formula	symmetry	case	functional	remark	highest phonon wavenumber at q = 0 (without LO–TO splitting) [cm⁻¹]
tetragonal Cd2SSe	I41/amd, tetragonal	-	GGA-PBEsol	without LO-TO splitting	240
TaWV4	Cmmm	-	PET-OMat-S (machine-learned potential)	without LO-TO splitting	233
orthorhombic AlSe	Pnnm, orthorhombic	-	GGA-PBEsol	without LO-TO splitting	430
rhombohedral TeSeO6	R-3, rhombohedral	uniaxial strain ∥ [0001]: +1.2%	GGA-PBEsol	without LO-TO splitting	727
monoclinic Al2Fe2La2C	C2/m, monoclinic	-	HSE12s	without LO-TO splitting	749
tetragonal Bi2Ru2ZrHf	P-4m2, tetragonal	in the HfZrRu2Sb2 lattice	GGA-PBEsol	without LO-TO splitting	211
hexagonal AgF2H	P63/mmc, hexagonal	sheared by +3% between the [1-100] and [0001] axes	GGA-PBEsol	without LO-TO splitting	2131
SrSiO3	Pm-3m	at 5 GPa	r²SCAN	without LO-TO splitting	661
orthorhombic MgLi2Br4	Cmmm, orthorhombic	sheared by +0.75% between the [100] and [001] axes	MACE-MPA-0 (machine-learned potential)	without LO-TO splitting	328
monoclinic ZnAg2GeS3Te	Cm, monoclinic	-	GGA-PBEsol	without LO-TO splitting	357
monoclinic Bi2S2Te	C2/m, monoclinic	-	PET-OMat-S+D3(BJ) (machine-learned potential)	without LO-TO splitting	221
tetragonal CuRh2Zr	P4/mmm, tetragonal	-	r²SCAN	without LO-TO splitting	220
rhombohedral CuGePO	R3m, rhombohedral	-	HSE	without LO-TO splitting	724
HgB2C8P8	P-3m1	-	HSE06+D3(BJ)	without LO-TO splitting	1500
RuNi2Ge4	R-3m	-	GGA-PBEsol	without LO-TO splitting	256
rhombohedral SnPb	R-3m, rhombohedral	uniaxial strain ∥ [1-100]: -2%	PET-OMat-S (machine-learned potential)	without LO-TO splitting	157
trigonal Mo3S2Se4	P-3m1, trigonal	-	r²SCAN+rVV10	without LO-TO splitting	392
rhombohedral Cd3MgS2Se2	R3m, rhombohedral	-	MACE-MPA-0 (machine-learned potential)	without LO-TO splitting	305
orthorhombic Ni5Os	Cmmm, orthorhombic	-	GGA-PBEsol	without LO-TO splitting	284
monoclinic ZrIn2F6	C2/m, monoclinic	-	PET-MAD-S 1.6 (machine-learned potential)	without LO-TO splitting	590
orthorhombic TiNa2K2Te4	C222, orthorhombic	biaxially strained by -1% in the (100) plane	MACE-MPA-0+D3(BJ) (machine-learned potential)	without LO-TO splitting	296
rock salt ScS	-	-	HSEsol	without LO-TO splitting	343
triclinic AlPS2TeSe	P1, triclinic	-	r²SCAN	without LO-TO splitting	507
rhombohedral CoAuO2	R-3m, rhombohedral	-	GGA-PBEsol	without LO-TO splitting	638